Computed values

α-cristobalite SiO2(101) at a single-silanol coverage of 4.9 groups/nm², etch step (*O)2(*S)SiF + HF(g) → (*O)2SiF2 + *SH (HF breaking the Si-S back bond; S in place of one of the site's O neighbours), simulation cell of 1.63 nm² by rev-vdW-DF2//r²SCAN+rVV10 (remark: not checked against measurements) → reactant adsorption energy (negative if bound) -0.67 eV, ΔE_rxn from isolated reactants to product 0.03 eV